Computed values

Ga3In3P2Sb4 in Cm, Pb at the In position (Pb_In) (site 1 of 3), substituted fraction x = 1/9 / hybrid DFT (HSE06) / density of states N(E) averaged over approximately E_F ± 0.4 eV: 0.110 states/eV per atom
FeMoO4 in F-43m, neutral antisite Mo on the Fe sublattice (Mo_Fe), 24 atoms per supercell / DFT (r2SCAN) / density of states N(E) averaged over approximately E_F ± 0.4 eV: 0.325 states/eV per atom / electron spin polarization in an energy window around E_F: -91.41 % / M_tot per cell: 12 μB / maximum site-projected spin moment: 3.444 μB
Nb2Te in P4/nmm, I at the Te position (I_Te), substituted fraction x = 1/8 / rev-vdW-DF2 / density of states N(E) averaged over approximately E_F ± 0.4 eV: 0.702 states/eV per atom
AuIr2Sc4 in R-3m, Nb at the Sc position (Nb_Sc) (11-fold site), substituted fraction x = 1/16 / DFT (r2SCAN) / density of states N(E) averaged over approximately E_F ± 0.4 eV: 0.513 states/eV per atom
PtZr3 in Pm-3n / WC / density of states N(E) averaged over approximately E_F ± 0.4 eV: 1.106 states/eV per atom
Li8NbO6 in R-3, S at the O position (S_O), S doping level: 4.17% / DFT (PBEsol) (remark: doubtful: a missing or small moment may come from starting with too little spin, or none) / density of states N(E) averaged over approximately E_F ± 0.4 eV: 0.393 states/eV per atom
h-Al2Ti, Ag at the Al position (Ag_Al) (site 1 of 3), substituted fraction x = 1/24 / DFT (r2SCAN) / density of states N(E) averaged over approximately E_F ± 0.4 eV: 0.466 states/eV per atom
Cu2Lu2O5 in C2/m / WC / density of states N(E) averaged over approximately E_F ± 0.4 eV: 0.240 states/eV per atom
AgCu3Pt in I4mm / AM05 / density of states N(E) averaged over approximately E_F ± 0.4 eV: 0.416 states/eV per atom
Mo3S6Se2Ti in Pm, neutral Mo-site vacancy (V_Mo) (site 3 of 3), 24 atoms per supercell / r²SCAN+D3(BJ) (remark: doubtful: the cell, or its vacuum, may be too small for this result) / density of states N(E) averaged over approximately E_F ± 0.4 eV: 0.446 states/eV per atom
Ag4InSc5 in P4/mmm / DFT (r2SCAN) / density of states N(E) averaged over approximately E_F ± 0.4 eV: 0.834 states/eV per atom
AgPtY2 in P4/mmm / N12 / density of states N(E) averaged over approximately E_F ± 0.4 eV: 0.716 states/eV per atom
Sn2Te3 in R-3m, neutral B interstitial, 35-atom cell / rVV10 / density of states N(E) averaged over approximately E_F ± 0.4 eV: 0.560 states/eV per atom
Y4SnBi2 in I-42d / DFT (PBEsol) / density of states N(E) averaged over approximately E_F ± 0.4 eV: 0.857 states/eV per atom
CaInPdPt in F-43m, Cd at the Ca position (Cd_Ca), substituted fraction x = 1/8 / hybrid DFT (HSE06) / density of states N(E) averaged over approximately E_F ± 0.4 eV: 0.367 states/eV per atom
AlGa3V8 in Immm / DFT (PBEsol) / density of states N(E) averaged over approximately E_F ± 0.4 eV: 0.944 states/eV per atom / enthalpy of mixing ΔH_mix from the I4/mmm end members V2Ga and V2Al: 1.193 meV/atom